DFT results

* Fr₂LiGdAt₆ (Fm3̄m): r2SCAN+rVV10 Gd spin moment magnitude (with SOC) 6.99 Bohr magnetons